First-principles data

1. Al2 Ga1 In2 P5 (space group R3m): r²SCAN lowest zone-centre optic mode frequency (negative when imaginary) 46.05 cm⁻¹, lattice thermal conductivity at 300 K, averaged over x, y and z 33.03 W/(m·K), κL perpendicular to c at 300 K 40.05 W/(m·K), κph ∥ c at 300 K 18.99 W/(m·K), lattice thermal conductivity (κxx + κyy + κzz)/3 at 300 K with one isotope per element 33.40 W/(m·K)
2. AlB2-type zirconium boride (space group P6/mmm), -2.4% uniaxial strain along [1-100], other dimensions held: HSE lowest zone-centre optic mode frequency (negative when imaginary) 470.6 cm⁻¹